[binary-encounter-Bethe (BEB) theory on G0W0 levels//ωB97X-D3(BJ)] gaseous ZrF(OH)2, name: fluorodihydroxozirconium (remark: not checked against measurements): ionization rate constant Kiz for Maxwellian electrons at Te = 2 eV = 6.2e-16 m³/s, ionization rate constant Kiz for Maxwellian electrons at Te = 3 eV = 3.2e-15 m³/s, ionization rate constant Kiz for Maxwellian electrons at Te = 5 eV = 1.6e-14 m³/s, ionization rate constant Kiz for Maxwellian electrons at Te = 10 eV = 7.1e-14 m³/s
[binary-encounter-Bethe (BEB) theory on G0W0 levels//ωB97X-D3(BJ)] gaseous HfMe3, name: trimethylhafnium (remark: not checked against measurements): ionization rate constant Kiz for Maxwellian electrons at Te = 2 eV = 1.2e-15 m³/s, ionization rate constant Kiz for Maxwellian electrons at Te = 3 eV = 6.6e-15 m³/s, ionization rate constant Kiz for Maxwellian electrons at Te = 5 eV = 3.2e-14 m³/s, ionization rate constant Kiz for Maxwellian electrons at Te = 10 eV = 1.4e-13 m³/s
[binary-encounter-Bethe (BEB) theory on G0W0 levels//ωB97X-D3(BJ)] gaseous ZrHCl3, name: trichlorohydridozirconium (remark: not checked against measurements): ionization rate constant Kiz for Maxwellian electrons at Te = 2 eV = 2.4e-16 m³/s, ionization rate constant Kiz for Maxwellian electrons at Te = 3 eV = 2.5e-15 m³/s, ionization rate constant Kiz for Maxwellian electrons at Te = 5 eV = 1.9e-14 m³/s, ionization rate constant Kiz for Maxwellian electrons at Te = 10 eV = 1e-13 m³/s
[binary-encounter-Bethe (BEB) theory on G0W0 levels//ωB97X-D3(BJ)] gaseous TiCl4(OMe2), name: tetrachloro(dimethyl ether)titanium (remark: not checked against measurements): ionization rate constant Kiz for Maxwellian electrons at Te = 2 eV = 4.4e-16 m³/s, ionization rate constant Kiz for Maxwellian electrons at Te = 3 eV = 4.3e-15 m³/s, ionization rate constant Kiz for Maxwellian electrons at Te = 5 eV = 3.1e-14 m³/s, ionization rate constant Kiz for Maxwellian electrons at Te = 10 eV = 1.7e-13 m³/s
[binary-encounter-Bethe (BEB) theory on G0W0 levels//ωB97X-D3(BJ)] gaseous FeH2(CO)4, name: tetracarbonyldihydridoiron (remark: not checked against measurements): ionization rate constant Kiz for Maxwellian electrons at Te = 2 eV = 2.6e-16 m³/s, ionization rate constant Kiz for Maxwellian electrons at Te = 3 eV = 2.2e-15 m³/s, ionization rate constant Kiz for Maxwellian electrons at Te = 5 eV = 1.5e-14 m³/s, ionization rate constant Kiz for Maxwellian electrons at Te = 10 eV = 8.9e-14 m³/s
[binary-encounter-Bethe (BEB) theory on G0W0 levels//ωB97X-D3(BJ)] gaseous cod, name: 1,5-cyclooctadiene (remark: not checked against measurements): ionization rate constant Kiz for Maxwellian electrons at Te = 2 eV = 5.9e-16 m³/s, ionization rate constant Kiz for Maxwellian electrons at Te = 3 eV = 4.6e-15 m³/s, ionization rate constant Kiz for Maxwellian electrons at Te = 5 eV = 2.9e-14 m³/s, ionization rate constant Kiz for Maxwellian electrons at Te = 10 eV = 1.5e-13 m³/s
[binary-encounter-Bethe (BEB) theory on G0W0 levels//ωB97X-D3(BJ)] gaseous AlBr2I, name: dibromoiodoaluminium (remark: not checked against measurements): ionization rate constant Kiz for Maxwellian electrons at Te = 2 eV = 5.5e-16 m³/s, ionization rate constant Kiz for Maxwellian electrons at Te = 3 eV = 4.6e-15 m³/s, ionization rate constant Kiz for Maxwellian electrons at Te = 5 eV = 2.9e-14 m³/s, ionization rate constant Kiz for Maxwellian electrons at Te = 10 eV = 1.4e-13 m³/s